Calculated properties

A Zn atom (bonded to 4 O; 3.45 Å from the defect) at an O vacancy holding two H (charge +2; as one H on metal and a hydroxyl; the missing O was bonded to 1 Ga and 3 Zn; nearest metals Zn at 1.9 Å, Zn at 2.0 Å, Zn at 2.3 Å, Ga at 3.1 Å and Zn at 3.4 Å) in In-Ga-Zn oxide (amorphous, 2:1:3 metal atomic ratio) was studied in LAK on r²SCAN geometries (remark: such values missed their lab check; a learned potential made the glass), where its ⁶⁷Zn C_Q equals 18.8 MHz. The recoil ejection of Zn from the surface of unterminated amorphous InGaZnO₄ (kick along the outward normal to the Zn atom, which has 3 Zn-O bonds to the surface and lies 1.55 Å below the highest atom, 1.16 nm² cell at 0 K) was studied in r²SCAN molecular dynamics (remark: not checked against measurements; a learned potential made the glass; from the kinematics of one elastic head-on hit from behind, so not a sputtering threshold), where its incident He ion energy Ei at which T_max reaches the recoil threshold equals 51.9 eV, its incident Ne ion energy Ei at which T_max reaches the recoil threshold equals 15.7 eV, its incident Ar ion energy Ei at which T_max reaches the recoil threshold equals 12.0 eV, its incident Kr ion energy Ei at which T_max reaches the recoil threshold equals 11.5 eV, its incident Xe ion energy Ei at which T_max reaches the recoil threshold equals 12.7 eV and its threshold electron energy for knock-on ejection equals 267 keV. Within DFT-PBEsol, the band of the rock of CH3 bonded to C (the highest in wavenumber of 5 such; 2 modes per cell) at the reacting site after the step O-SiMe3* + [AlMe2(OiPr)]2 → O-Al2Me3(OiPr)2* + SiMe4 (earlier: SiMe3(NMe2) binds at O-H and loses NMe2 as HNMe2) on hydroxylated (101) face of α-cristobalite SiO₂ with 4.9 OH nm⁻² present as single silanols (1.6 nm² cell) (remark: not checked against measurements; the product may have lower forms) is found to have an infrared band strength per cell for out-of-plane polarisation of 2.0 km/mol. β-Si3N4(10-10) with 4.5 NH2 and 4.5 NH per nm², after adsorbing 0.8 HF per nm² (1.32 nm² cell) was studied in HSE06//r²SCAN+rVV10, where its VBM of the upper half of the slab vs. vacuum equals -5.22 eV and its lowest empty level of the top half of the slab, measured from vacuum equals -0.78 eV. Within RPBE, bismuth substituted into the Σ9 (221)[1-10] symmetric tilt grain boundary of fcc aluminum (one Bi atom per 0.48 nm² of boundary, pulled along its normal at 0 K with the lateral lattice held, 80-site bicrystal 5.6 Å across at its narrowest with boundaries 14 Å apart, strain counted from the clean bicrystal's length, tension positive) (remark: a rearranged structure's, as it has already given way in part) is found to have a normal component of stress at 6% extension of 2.7 GPa, a normal component of stress at 9% extension of 4.7 GPa, a normal component of stress at 12% extension of 6.1 GPa, a normal component of stress at 15% extension of 7.0 GPa, a normal component of stress at 16.5% extension of 7.3 GPa and a normal component of stress at 17.25% extension of 6.1 GPa. The etch step (*Si)2(*SiI)SiI + I(g) → Si-I-Si, with the radical bridging the two atoms whose bond has parted (I• breaking the Si-Si back bond) on I-terminated Si(100)-(2×1), one I per dimer atom (1.18 nm² cell) was studied in r²SCAN+rVV10 (remark: includes the strain of a crowded layer; its electronic state is in doubt; the saddle may be that of another motion), where its difference in zero-point energy between the transition state and the adsorbed state (TS minus adsorbed) equals -0.01 eV. The reaction O-H* + Ta(NtBu)(NEt2)3 → O-Ta(NtBu)(NEt2)2* + HNEt2 (first ligand exchange) on amorphous HfO2 with 6.7 OH per nm² (1.19 nm² cell) was studied in r²SCAN+rVV10 (remark: this method missed its lab check on barriers; a barrierless path may exist; one patch of a glass that a learned potential made; other bonds change too), where its Ea,overall incl. desorption (largest energy increase from any state to a later one) equals 0.73 eV. An In atom (bonded to 5 O; 3.10 Å from the defect) at an O vacancy with one H 2.4 Å away (charge -1; as H on metal; the missing O was bonded to 2 In and 2 Zn; the metals nearest to the vacant site are In at 1.8 Å, Zn at 2.2 Å, In at 2.4 Å, Zn at 2.4 Å and Zn at 3.5 Å) in indium zinc oxide (amorphous, 1 In per 2 Zn) was studied in DFT (r2SCAN) (remark: not checked against measurements; a learned potential made the glass; it may ionize in a larger cell; metals trap two of the electrons, and in HSE06 such forms are almost never as stable as charge +1; without the cell's charged background, about 0.2 eV higher per unit of positive charge; with the core hole its sign may differ), where its ΔEB(In 1s, initial state) with respect to the pristine-film In average equals 0.09 eV and its change in the atom's initial-state In 1s binding energy on introducing the defect equals -0.05 eV. the decomposition of CH₃CH₂CHC* into CH₃CHCHC* and H* over the Mo/Si-terminated (110) facet of MoSi₂ in its tetragonal phase was studied in harmonic transition-state theory on RPBE//rev-vdW-DF2, where its log10 of the forward rate constant in s⁻¹ at 200 °C equals 4.1, its log10 of the forward rate constant in s⁻¹ at 300 °C equals 5.6, its log10 of the forward rate constant in s⁻¹ at 400 °C equals 6.6 and its log10 of the reverse rate constant in s⁻¹ at 300 °C, per site at unit coverages equals 6.6. The F interstitial next to F on the O site in monoclinic zirconia (P2₁/c) (charge +1, spin 1/2, on the O site with 3 Zr at a mean 2.09 Å, about C1 symmetry, nucleus: Zr with 6 O at 2.05 to 2.29 Å and 2 F at 2.25 to 2.30 Å, 2.29 Å from the atom with the most spin) was studied in PBEsol on HSE06 geometries (remark: the isotropic part lacks core polarization), where its Zr-91 spin-dipolar hyperfine constant A_dip (A∥ = A_iso + 2A_dip) equals 0.39 MHz. Within hybrid DFT (HSE06), an O vacancy near the interface of SiO₂ on Si₀.₅Ge₀.₅(001) strained to Si (5.7 Å into the amorphous SiO2 from interface 1, total charge 0, reaction: Si-Si + H2 → Si-H + H-Si) (remark: one path at one site in one model; the reactants have a lower arrangement; not checked against measurements) is found to have an energy change from the isolated neutral site and gaseous H₂ to the initial state of 0.63 eV. Within RPBE on r²SCAN geometries, Rh diffusion via vacancies in iridium monosilicide (Pnma) (starting from Rh on Si's site and a vacancy of Si, whose lowest pair has Rh moved to Ir's site, axes b < a < c) (remark: not checked against measurements; the host rearranges differently round the pair and the lone vacancy) is found to have an impurity–vacancy binding energy (positive if attractive) of 0.55 eV. Within rev-vdW-DF2, the surface step Ir(acac)3* → Ir(acac)2* + acac* on a slab of Ir(111) carrying 3.7 preadsorbed CO per nm² (1.61 nm² cell, acac: acetylacetonate) (remark: DFT didn't follow the whole path) is found to have an Ir-O bond length in the transition state (breaking bond) of 2.06 Å, a modulus of the imaginary harmonic frequency of the transition structure on a rigid slab of 68 cm-1, a q_ads(TS), net Bader charge of -0.01 e and a ZPE correction to the forward barrier of 0.02 eV. Cl on the Se site in MgZnSe₂ (P-4m2) (an ordered alloy, in the growth that favours it most, with chemical potentials relative to the elements of -2.7 eV for Cl and -1.66 eV for Se) was studied in r²SCAN+rVV10 with HSE06 band edges (remark: not checked against measurements), where its formation energy in the +1 charge state with the Fermi level at the valence band maximum equals -1.02 eV, its formation energy in the -1 charge state with the Fermi level at the valence band maximum equals 5.04 eV and its E_form (EF at midgap) equals 0.45 eV. A free-standing 1.11 nm thick (001) film of nickel monosilicide (Pnma) (16 atomic layers, both faces Si-terminated and cut 0.59 Å above the next Ni layer, with 5.9 Cl atoms/nm² adsorbed in an ordered layer on the top face, 300 K, current along [010]) was studied in DFT (r2SCAN) (remark: not checked against measurements), where its width-normalized ballistic conductance at ΔEF = -0.2 eV equals 7.63 G₀/nm, its width-normalized ballistic conductance at ΔEF = -0.1 eV equals 8.07 G₀/nm, its width-normalized ballistic conductance at ΔEF = +0.1 eV equals 7.83 G₀/nm and its width-normalized ballistic conductance at ΔEF = +0.2 eV equals 7.55 G₀/nm. Within DFT (r2SCAN), vanadium on the La site in hexagonal lanthanum oxide (net spin 0 μB at charge +2 and 1 μB at charge +1) (remark: the host also self-traps holes; such values missed their lab check) is found to have a photoluminescence linewidth at 0 K for recombination of a valence-band hole with the defect in charge state +1 of 0.49 eV. a Pd adatom on Os(0001) was studied in DFT-PBEsol (remark: the same calculation in r2SCAN+rVV10 missed its lab check on barriers), where its lowest hopping diffusion barrier equals 0.211 eV. Within r²SCAN with semicore states, an In atom (bonded to 5 O at 2.06 to 2.26 Å) in In-Ga-Zn oxide (amorphous, 3:1:1 metal atomic ratio) (defect-free, quenched sample 7) (remark: such values missed their lab check, which had only other elements; a learned potential made the glass; the sign means little, as η is near 1) is found to have a nuclear quadrupole interaction constant C_Q(¹¹⁵In) of 118 MHz. An O atom (bonded to 1 In and 3 Zn; 2.65 Å from the defect) at an O vacancy holding one H (charge -1; as H on metal; the missing O was bonded to 1 In and 3 Zn; nearest metals Zn at 1.6 Å, Zn at 1.9 Å, In at 2.1 Å, Zn at 2.5 Å and Zn at 3.1 Å) in indium zinc oxide (amorphous, 1 In per 5 Zn) was studied in LAK on r²SCAN geometries (remark: such values missed their lab check; a learned potential made the glass; it may ionize in a larger cell; metals trap two of the electrons, and in HSE06 such forms are almost never as stable as charge +1), where its ¹⁷O quadrupolar coupling constant C_Q equals -2.59 MHz. Within DFT (r2SCAN), InAlP2 (P-4m2) with Se on 1.56% of the P sites (3.4×10²⁰ cm⁻³) (ordered alloy, periodic array of neutral dopants, at the undoped r2SCAN lattice, no spin-orbit coupling) (remark: not checked against measurements) is found to have an EF − EC (rigid-band approximation, undoped host at the same electron concentration) of 0.182 eV and a rigid-band DOS at EF of the host at the same n-type carrier concentration of 3.5e+21 per eV per cm³. Within DD-PBE0 on HSE06 geometries, an O vacancy next to Ca on the Y site in cubic yttrium oxide (charge 0, spin 1/2, on the Y site with 6 O at a mean 2.28 Å, about C1 symmetry, nucleus: O with 4 Y at 2.23 to 2.30 Å, 2.23 Å from the atom with the most spin) is found to have a ¹⁷O Fermi contact term of -8.02 MHz, an anisotropic part b of the ¹⁷O hyperfine interaction (A∥ = a_iso + 2b) of -1.61 MHz, a quadrupolar coupling constant χ of oxygen-17 of -0.82 MHz and a N↑ − N↓ in the atom's Voronoi cell of 0.010 electrons. Zn on the Ga site in zinc-blende gallium antimonide (F-43m) (in its lowest form at each charge) was studied in hybrid DFT (HSE06) (remark: not checked against measurements), where its isotropic elastic dipole in charge state -1 with the Fermi level at the VBM (positive for lattice expansion) equals -0.7 eV. Within ωB97M-V/SMD//B3LYP-D4 with no outer waters, Fe(C₆H₁₅NO₃)(H₂O)₅³⁺ (aq) (octahedral, sextet, ligand bound by 1 alcohol O, protonated at alcohol O ×2 and amine N; ligand, in any protonation state: triethanolamine) is found to have a highest occupied molecular orbital (HOMO) energy of -10.677 eV, a LUMO eigenvalue (state may have diffuse character) of -1.362 eV, a Gibbs energy of solvation in a continuum solvent of -1588.5 kJ/mol and a molecular dipole moment referenced to the center of mass of 2.66 D. Within r²SCAN+rVV10 on rescaled rev-vdW-DF2 geometries, O diffusion into the Al/Ir-terminated IrAl(110) surface (the most weakly bound atom of an adsorbed layer of 5.9 O atoms/nm² (3 per cell), with the others left on the surface, from its most stable site up to 2.15 Å deep to that 2.15 to 4.3 Å deep) (remark: not checked against measurements; metastable, as a structure with another adatom moved lies lower; the saddle leads to a state with another adatom moved; not the effective barrier, as the route passes a lower minimum that would trap the atom) is found to have an ETS − EIS without zero-point energy of 1.88 eV.